First-principles data

cryolite-type sodium yttrium chloride / r²SCAN / net magnetization 0.00 Bohr magnetons per atom
ErNb3C4 [R-3m] / isotropic Eliashberg theory in PBEsol / isotropic Migdal–Eliashberg critical temperature 18.1 K